P42/mnm IrO2(100) on P42/mnm ZnF2(100), fit 4 by r2SCAN+rVV10 (remark: this method failed a lab check: work of separation) -> work of separation 2.76 J m⁻²
TaN(100)/MoSe2 monolayer contact by r2SCAN+rVV10 with HSE06 band edges (remark: this method failed a lab check: a barrier's change between two contacts, against spectra) -> n-SBH 0.498 eV, p-SBH 1.31 eV